We ran DFT-r2SCAN on La2Ti2O7 in Cmc21 and found that its density is 5.78 g/cm³, its energy above competing phases is 7 meV/atom and its cohesive energy is 7.01 eV/atom. When La2Ti2O7 (monoclinic layered perovskite, P21) is measured, the density is 5.78 g/cm³ (theoretical density from unit cell).
When orthorhombic GaMg₂AgSe₄ in Pmn2₁ is calculated with r2SCAN+rVV10, the density is 4.44 g/cm³, the energy above competing phases is 18 meV/atom and the cohesive energy is 3.56 eV/atom.
When willemite-type zinc germanate is calculated with DFT-r2SCAN, the density is 4.78 g/cm³, the energy above competing phases is 8 meV/atom and the cohesive energy is 4.34 eV/atom. Experimentally, it has a density of 4.823 g/cm³ (R-3).
We ran DFT-r2SCAN on cubic CdAgSb in F-43m and found that its density is 7.83 g/cm³, its energy above competing phases is 65 meV/atom and its states at Fermi level is 0.29 per eV per atom.
When rhombohedral La₅Te₄Br in R-3m is calculated with r2SCAN+rVV10, the density is 6.55 g/cm³, the energy above competing phases is 27 meV/atom, the cohesive energy is 5.03 eV/atom and the states at Fermi level is 0.67 per eV per atom.
We ran r2SCAN+rVV10 on triclinic Tl₂SiSe₃ in P-1 and found that its density is 6.53 g/cm³, its energy above competing phases is -7 meV/atom and its cohesive energy is 3.49 eV/atom. As measured, Tl2SiSe3 (P-1) has a density of 6.49 g/cm³ (triclinic, X-ray density).
When hexagonal scandium oxysulfide (Sc₂O₂S) in P6₃/mmc is calculated with DFT-r2SCAN, the density is 3.78 g/cm³, the energy above competing phases is -34 meV/atom and the cohesive energy is 6.66 eV/atom.
When monoclinic FeSbSe in P2₁/c is calculated with rev-vdW-DF2, the density is 7.86 g/cm³ and the energy above competing phases is -79 meV/atom. In the lab, it shows a density of 7.65 g/cm³ (arsenopyrite type, 298 K, X-ray density).
When hexagonal SnPdLu in P-62m is calculated with DFT-r2SCAN, the density is 10.64 g/cm³, the energy above competing phases is -99 meV/atom, the cohesive energy is 4.82 eV/atom and the states at Fermi level is 0.38 per eV per atom.
When tetragonal GaPt₆Nb in P4/mmm is calculated with DFT-r2SCAN, the density is 18.04 g/cm³, the energy above competing phases is 4 meV/atom, the cohesive energy is 6.03 eV/atom and the states at Fermi level is 0.22 per eV per atom.
When tetragonal sodium neodymium tungstate (NaNdW₂O₈) in I-4 is calculated with DFT-HSE06, the density is 6.77 g/cm³ and the energy above competing phases is -18 meV/atom.
When monoclinic Zn₂Rb₂O₃ in C2/m is calculated with DFT-r2SCAN, the density is 5.03 g/cm³ and the energy above competing phases is 13 meV/atom.